Computed values

[rVV10] SnPbSSe (space group Pm), 2/2 superlattice: mean distance from Sn to its 3 nearest neighbours = 2.867 Å, mean distance from Pb to its 3 nearest neighbours = 3.013 Å